- a-InGaZnO4 cooled at a rate of 270 × 10¹² K/s, O atom (neighbours Ga at 1.86 Å (which has 4 O), Zn at 1.92 Å (4 O), In at 2.22 Å (4 O); 2.57 Å from the defect) at an O vacancy holding one H (charge 0; as H on metal; the missing O was bonded to 2 In and 2 Zn; nearest metals Zn at 1.7 Å, Zn at 1.7 Å, In at 2.7 Å, Ga at 3.0 Å and In at 3.2 Å): HSE06 on r2SCAN geometries (remark: a learned potential made the glass; the structure isn't a minimum in HSE06; it may ionize in a larger cell; this form is never the stable one in HSE06) net s spin on the atom (in its PAW sphere) 0.007 electrons, net p spin on the atom (in its PAW sphere) 0.067 electrons
- amorphous ternary oxide containing gallium and zinc in a mole ratio of 5 to 1, Ga atom (neighbours O at 1.82, 1.83, 1.86 and 1.89 Å; nearest metal Ga at 2.90 Å; 4.24 Å from the defect) at an O vacancy holding one H (charge 0; as H on metal; the missing O was bonded to 2 Ga and 1 Zn; nearest metals Ga at 1.7 Å, Ga at 1.8 Å, Zn at 2.4 Å, Ga at 2.9 Å and Ga at 3.1 Å): HSE06 on r2SCAN geometries (remark: a learned potential made the glass; this form is never the stable one in HSE06) net s spin on the atom (in its PAW sphere) 0.001 electrons, net p spin on the atom (in its PAW sphere) 0.002 electrons, net d spin on the atom (in its PAW sphere) 0.001 electrons
- a-InGaZnO (In:Ga:Zn = 1:4:1), In atom (neighbours O at 2.06, 2.11, 2.14, 2.19, 2.23 and 2.49 Å; nearest metal Ga at 3.07 Å; 3.96 Å from the defect) at an O vacancy (charge +1; the missing O was bonded to 2 Ga; nearest metals Ga at 1.9 Å, Ga at 2.4 Å, Zn at 2.7 Å, Ga at 2.9 Å and Zn at 3.0 Å): LAK on r2SCAN geometries (remark: a learned potential made the glass; this form is never the stable one in HSE06) net s spin on the atom (in its PAW sphere) 0.002 electrons, net p spin on the atom (in its PAW sphere) 0.000 electrons, net d spin on the atom (in its PAW sphere) 0.000 electrons
- amorphous ternary oxide containing indium and gallium in a mole ratio of 1 to 1, Ga atom (neighbours O at 1.85, 1.85, 1.93 and 1.96 Å; nearest metal In at 3.05 Å; 1.97 Å from the defect) at an O vacancy holding one H (charge 0; as H on metal; the missing O was bonded to 1 In and 2 Ga; nearest metals In at 1.6 Å, Ga at 2.0 Å, Ga at 2.7 Å, Ga at 3.5 Å and In at 3.7 Å): DFT (r2SCAN) (remark: a learned potential made the glass; this form is never the stable one in HSE06) net s spin on the atom (in its PAW sphere) 0.006 electrons, net p spin on the atom (in its PAW sphere) 0.019 electrons, net d spin on the atom (in its PAW sphere) 0.012 electrons
- amorphous In-Ga-Zn oxide (In:Ga:Zn = 1:1:4), O atom (neighbours Zn at 1.89 Å (which has 3 O), Zn at 1.95 Å (4 O), Zn at 1.99 Å (4 O), Zn at 2.19 Å (4 O); 2.89 Å from the defect) at an O vacancy holding one H (charge 0; as H on metal; the missing O was bonded to 4 Zn; nearest metals Zn at 1.5 Å, Zn at 2.3 Å, Zn at 2.9 Å, Zn at 3.1 Å and Zn at 3.2 Å): LAK on r2SCAN geometries (remark: a learned potential made the glass; it may ionize in a larger cell; this form is never the stable one in HSE06) net s spin on the atom (in its PAW sphere) 0.005 electrons, net p spin on the atom (in its PAW sphere) 0.043 electrons
- a-InGaZnO (In:Ga:Zn = 3:1:1), In atom (neighbours O at 2.11, 2.11, 2.18, 2.21 and 2.31 Å; nearest metal Zn at 3.07 Å; 1.97 Å from the defect) with the most spin in its sphere at an O vacancy (charge +1; the missing O was bonded to 3 In; nearest metals In at 2.0 Å, In at 2.1 Å, In at 2.3 Å, In at 3.3 Å and Ga at 3.6 Å): DFT (r2SCAN) (remark: a learned potential made the glass; it may ionize in a larger cell; this form is never the stable one in HSE06) net s spin on the atom (in its PAW sphere) 0.040 electrons, net p spin on the atom (in its PAW sphere) 0.027 electrons, net d spin on the atom (in its PAW sphere) 0.010 electrons
- amorphous In-Ga-Zn oxide (In:Ga:Zn = 1:3:6), Zn atom (neighbours O at 1.91, 1.93, 1.94 and 2.03 Å; H at 1.76 Å; nearest metal Zn at 2.98 Å; 1.76 Å from the defect) at interstitial H (charge 0; as H on metal; nearest metals Zn at 1.8 Å, Zn at 1.8 Å, Zn at 2.1 Å, Zn at 2.4 Å and Ga at 3.0 Å): LAK on r2SCAN geometries (remark: a learned potential made the glass; the structure isn't a minimum in HSE06; this form is never the stable one in HSE06) net s spin on the atom (in its PAW sphere) -0.010 electrons, net p spin on the atom (in its PAW sphere) -0.011 electrons, net d spin on the atom (in its PAW sphere) 0.104 electrons
- amorphous In-Zn oxide (In:Zn = 1:2), Zn atom (neighbours O at 1.98, 2.02, 2.03 and 2.26 Å; H at 1.71 Å; nearest metal Zn at 3.05 Å; 1.71 Å from the defect) at an O vacancy holding two H (charge +1; as two H on metals; the missing O was bonded to 1 In and 3 Zn; nearest metals Zn at 1.7 Å, In at 1.9 Å, Zn at 2.2 Å, Zn at 2.7 Å and In at 3.2 Å): LAK on r2SCAN geometries (remark: a learned potential made the glass; this form is never the stable one in HSE06) net s spin on the atom (in its PAW sphere) -0.003 electrons, net p spin on the atom (in its PAW sphere) 0.003 electrons, net d spin on the atom (in its PAW sphere) 0.041 electrons
- amorphous In-Ga-Zn oxide (In:Ga:Zn = 2:1:2), In atom (neighbours O at 2.07, 2.09, 2.14, 2.25 and 2.29 Å; nearest metal Ga at 3.02 Å; 5.42 Å from the defect) at an O vacancy (charge +1; the missing O was bonded to 2 In, 1 Ga and 1 Zn; nearest metals Ga at 1.8 Å, Zn at 1.9 Å, In at 2.7 Å, In at 2.7 Å and Zn at 3.3 Å): DFT (r2SCAN) (remark: a learned potential made the glass; this form is never the stable one in HSE06) net s spin on the atom (in its PAW sphere) 0.001 electrons, net p spin on the atom (in its PAW sphere) 0.000 electrons, net d spin on the atom (in its PAW sphere) 0.000 electrons
- amorphous In-Ga-Zn oxide (In:Ga:Zn = 3:1:2), In atom (neighbours O at 2.05, 2.08, 2.20 and 2.29 Å; nearest metal In at 3.23 Å; 1.92 Å from the defect) with the most spin in its sphere at an O vacancy (charge +1; the missing O was bonded to 2 In and 1 Ga; nearest metals In at 1.9 Å, In at 2.1 Å, Ga at 2.3 Å, In at 3.3 Å and In at 3.7 Å): LAK on r2SCAN geometries (remark: a learned potential made the glass; it may ionize in a larger cell; this form is never the stable one in HSE06) net s spin on the atom (in its PAW sphere) 0.055 electrons, net p spin on the atom (in its PAW sphere) 0.061 electrons, net d spin on the atom (in its PAW sphere) 0.013 electrons
- amorphous ternary oxide containing gallium and zinc in a mole ratio of 1 to 1, H atom (neighbours Ga at 1.62 Å (which has 3 O), Zn at 1.93 Å (3 O); nearest O at 2.77 and 2.92 Å) at an O vacancy holding one H (charge 0; as H on metal; the missing O was bonded to 2 Ga and 1 Zn; nearest metals Zn at 1.8 Å, Ga at 1.9 Å, Ga at 2.1 Å, Zn at 3.4 Å and Ga at 3.5 Å): LAK on r2SCAN geometries (remark: a learned potential made the glass; this form is never the stable one in HSE06) net s spin on the atom (in its PAW sphere) 0.016 electrons
- amorphous ternary oxide containing gallium and zinc in a mole ratio of 2 to 1, Ga atom (neighbours O at 1.78, 1.82, 1.89 and 2.00 Å; nearest metal Ga at 2.75 Å; 2.42 Å from the defect) at an O vacancy (charge +1; the missing O was bonded to 2 Ga and 1 Zn; nearest metals Ga at 1.5 Å, Zn at 2.3 Å, Ga at 2.4 Å, Ga at 3.0 Å and Ga at 3.1 Å): LAK on r2SCAN geometries (remark: a learned potential made the glass; this form is never the stable one in HSE06) net s spin on the atom (in its PAW sphere) 0.000 electrons, net p spin on the atom (in its PAW sphere) 0.007 electrons, net d spin on the atom (in its PAW sphere) 0.008 electrons
- a-InGaZnO (In:Ga:Zn = 1:1:2), In atom (neighbours O at 2.12, 2.13, 2.17, 2.27 and 2.34 Å; nearest metal Ga at 3.02 Å; 2.17 Å from the defect) with the most spin in its sphere at an O vacancy (charge +1; the missing O was bonded to 2 In and 2 Zn; nearest metals Zn at 1.8 Å, In at 2.2 Å, In at 2.5 Å, Zn at 2.6 Å and Ga at 3.3 Å): DFT (r2SCAN) (remark: a learned potential made the glass; this form is never the stable one in HSE06) net s spin on the atom (in its PAW sphere) 0.042 electrons, net p spin on the atom (in its PAW sphere) 0.038 electrons, net d spin on the atom (in its PAW sphere) 0.012 electrons
- amorphous Ga-Zn oxide (Ga:Zn = 1:5), O atom (neighbours Zn at 1.98 Å (which has 4 O), Zn at 1.99 Å (4 O), Zn at 2.13 Å (4 O), Zn at 2.15 Å (4 O); H at 2.27 Å; 2.27 Å from the defect) at interstitial H (charge 0; as H on metal; nearest metals Zn at 1.7 Å, Zn at 1.8 Å, Zn at 2.4 Å, Zn at 2.7 Å and Zn at 3.4 Å): DFT (r2SCAN) (remark: a learned potential made the glass; the structure isn't a minimum in HSE06; this form is never the stable one in HSE06) net s spin on the atom (in its PAW sphere) 0.005 electrons, net p spin on the atom (in its PAW sphere) 0.116 electrons
- a-InGaZnO (In:Ga:Zn = 4:2:3), In atom (neighbours O at 2.05, 2.12, 2.14, 2.18 and 2.53 Å; nearest metal Zn at 3.13 Å; 2.11 Å from the defect) at an O vacancy (charge +1; the missing O was bonded to 1 In, 1 Ga and 1 Zn; nearest metals Ga at 1.7 Å, Zn at 1.9 Å, In at 2.1 Å, In at 3.2 Å and Ga at 3.3 Å): DFT (r2SCAN) (remark: a learned potential made the glass; this form is never the stable one in HSE06) net s spin on the atom (in its PAW sphere) 0.001 electrons, net p spin on the atom (in its PAW sphere) 0.005 electrons, net d spin on the atom (in its PAW sphere) 0.008 electrons
- amorphous In-Ga oxide (In:Ga = 1:5), Ga atom (neighbours O at 1.84, 1.88, 1.99, 1.99 and 2.05 Å; nearest metal Ga at 2.78 Å; 4.8 Å from the defect) at an O vacancy (charge +1; the missing O was bonded to 3 Ga; nearest metals Ga at 1.8 Å, Ga at 1.8 Å, Ga at 2.0 Å, Ga at 3.3 Å and Ga at 3.5 Å): HSE06 on r2SCAN geometries (remark: a learned potential made the glass; this form is never the stable one in HSE06) net s spin on the atom (in its PAW sphere) 0.002 electrons, net p spin on the atom (in its PAW sphere) 0.003 electrons, net d spin on the atom (in its PAW sphere) 0.001 electrons
- amorphous In-Ga-Zn oxide (In:Ga:Zn = 2:1:3), In atom (neighbours O at 2.08, 2.12, 2.15, 2.22 and 2.23 Å; nearest metal Ga at 3.13 Å; 4.61 Å from the defect) at an O vacancy (charge +1; the missing O was bonded to 1 Ga and 2 Zn; nearest metals Ga at 1.7 Å, Zn at 2.0 Å, Zn at 2.1 Å, Zn at 3.0 Å and Ga at 3.5 Å): DFT (r2SCAN) (remark: a learned potential made the glass; this form is never the stable one in HSE06) net s spin on the atom (in its PAW sphere) 0.003 electrons, net p spin on the atom (in its PAW sphere) 0.001 electrons, net d spin on the atom (in its PAW sphere) 0.001 electrons
- amorphous ternary oxide containing indium and gallium in a mole ratio of 1 to 2, Ga atom (neighbours O at 1.85, 1.87 and 1.90 Å; nearest metal Ga at 2.90 Å; 1.52 Å from the defect) with the most spin in its sphere at an O vacancy (charge +1; the missing O was bonded to 1 In and 2 Ga; nearest metals Ga at 1.5 Å, Ga at 1.9 Å, In at 2.4 Å, Ga at 3.5 Å and Ga at 3.5 Å): DFT (r2SCAN) (remark: a learned potential made the glass; this form is never the stable one in HSE06) net s spin on the atom (in its PAW sphere) 0.071 electrons, net p spin on the atom (in its PAW sphere) 0.083 electrons, net d spin on the atom (in its PAW sphere) 0.011 electrons
- a-InGaZnO (In:Ga:Zn = 5:1:6), O atom (neighbours Zn at 1.87 Å (which has 3 O), In at 2.11 Å (6 O), In at 2.17 Å (6 O); 3.08 Å from the defect) at an O vacancy (charge +1; the missing O was bonded to 1 In, 1 Ga and 1 Zn; nearest metals Zn at 1.7 Å, Ga at 1.9 Å, In at 2.7 Å, Zn at 3.3 Å and Zn at 3.3 Å): DFT (r2SCAN) (remark: a learned potential made the glass; it may ionize in a larger cell; this form is never the stable one in HSE06) net s spin on the atom (in its PAW sphere) 0.005 electrons, net p spin on the atom (in its PAW sphere) 0.051 electrons
- Ga2O3 (amorphous), H atom (neighbours Ga at 1.69 Å (which has 4 O), Ga at 1.93 Å (3 O), Ga at 2.06 Å (3 O); nearest O at 2.42 and 2.46 Å) at an O vacancy holding one H (charge 0; as H on metal; the missing O was bonded to 3 Ga; nearest metals Ga at 1.6 Å, Ga at 1.8 Å, Ga at 2.0 Å, Ga at 3.2 Å and Ga at 3.4 Å): HSE06 on r2SCAN geometries (remark: a learned potential made the glass; this form is never the stable one in HSE06) net s spin on the atom (in its PAW sphere) 0.035 electrons
- amorphous ternary oxide containing gallium and zinc in a mole ratio of 1 to 2, O atom (neighbours Ga at 1.83 Å (which has 4 O), Ga at 1.94 Å (5 O), Zn at 2.05 Å (5 O); H at 2.29 Å; 2.29 Å from the defect) at interstitial H (charge 0; as H on metal; nearest metals Zn at 1.7 Å, Ga at 1.9 Å, Ga at 2.7 Å, Zn at 2.9 Å and Ga at 2.9 Å): DFT (r2SCAN) (remark: a learned potential made the glass; the structure isn't a minimum in HSE06; this form is never the stable one in HSE06) net s spin on the atom (in its PAW sphere) 0.004 electrons, net p spin on the atom (in its PAW sphere) 0.105 electrons
- amorphous ternary oxide containing indium and zinc in a mole ratio of 2 to 1, In atom (neighbours O at 2.08, 2.15, 2.18, 2.20, 2.26 and 2.31 Å; nearest metal Zn at 3.03 Å; 4.94 Å from the defect) at an O vacancy (charge +1; the missing O was bonded to 4 In; nearest metals In at 2.0 Å, In at 2.3 Å, In at 2.4 Å, In at 2.8 Å and Zn at 3.7 Å): HSE06 on r2SCAN geometries (remark: a learned potential made the glass; the structure isn't a minimum in HSE06; it may ionize in a larger cell; this form is never the stable one in HSE06) net s spin on the atom (in its PAW sphere) 0.002 electrons, net p spin on the atom (in its PAW sphere) 0.000 electrons, net d spin on the atom (in its PAW sphere) 0.000 electrons
- a-InGaZnO (In:Ga:Zn = 1:3:2), O atom (neighbours Ga at 1.78 Å (which has 3 O), Ga at 1.90 Å (5 O), In at 2.35 Å (5 O); 3.76 Å from the defect) at an O vacancy holding one H (charge 0; as H on metal; the missing O was bonded to 1 In, 1 Ga and 1 Zn; nearest metals Zn at 1.9 Å, In at 2.2 Å, Ga at 2.9 Å, Zn at 3.3 Å and Zn at 3.7 Å): LAK on r2SCAN geometries (remark: a learned potential made the glass; this form is never the stable one in HSE06) net s spin on the atom (in its PAW sphere) 0.002 electrons, net p spin on the atom (in its PAW sphere) 0.054 electrons
- amorphous ternary oxide containing indium and zinc in a mole ratio of 5 to 1, In atom (neighbours O at 2.03, 2.11, 2.13 and 2.18 Å; nearest metal In at 3.23 Å; 2.34 Å from the defect) at an O vacancy (charge +1; the missing O was bonded to 3 In; nearest metals In at 2.0 Å, In at 2.0 Å, In at 2.3 Å, Zn at 3.4 Å and Zn at 3.5 Å): DFT (r2SCAN) (remark: a learned potential made the glass; it may ionize in a larger cell; this form is never the stable one in HSE06) net s spin on the atom (in its PAW sphere) 0.013 electrons, net p spin on the atom (in its PAW sphere) 0.003 electrons, net d spin on the atom (in its PAW sphere) 0.004 electrons